SnScRbO4 (space group Pmn21, No. 31) by r²SCAN+rVV10 -> volumetric mass density 4.51 g/cc, cohesive energy of the solid 5.41 eV atom⁻¹
Cr3MnNaS6 (space group C2, No. 5) by r²SCAN -> volumetric mass density 3.59 g/cc, energy above the lowest-energy combination of other phases 43 meV atom⁻¹, cohesive energy of the solid 4.08 eV atom⁻¹
Ba3Sc2O5Cl2 (space group I4/mmm) by optB86b-vdW -> volumetric mass density 5.02 g/cc, energy above the lowest-energy combination of other phases -20 meV atom⁻¹
La4O4SeS (space group P2/c, No. 13) by GGA-PBE -> volumetric mass density 5.93 g/cc, energy above the lowest-energy combination of other phases 4 meV atom⁻¹, cohesive energy of the solid 6.63 eV atom⁻¹
Li3MnCN3 (space group P4/nmm, No. 129) by r²SCAN -> volumetric mass density 2.48 g/cc, energy above the lowest-energy combination of other phases 25 meV atom⁻¹, cohesive energy of the solid 4.42 eV atom⁻¹
Pt2CeCa (space group Fm-3m, No. 225) by GGA-PBE -> volumetric mass density 10.70 g/cc, energy above the lowest-energy combination of other phases 36 meV atom⁻¹, cohesive energy of the solid 5.28 eV atom⁻¹, N(EF) 2.20 per eV per atom
Tm(OH)3 (thulium hydroxide) (space group Pna21, No. 33) by optB86b-vdW -> volumetric mass density 5.40 g/cc [observed: Tm(OH)3 (P63/m): density 6.28 g/cm³]
BiBaTeS2 (space group P21/c, No. 14) by r²SCAN+rVV10 -> volumetric mass density 5.85 g/cc, energy above the lowest-energy combination of other phases 44 meV atom⁻¹, cohesive energy of the solid 3.85 eV atom⁻¹, N(EF) 0.24 per eV per atom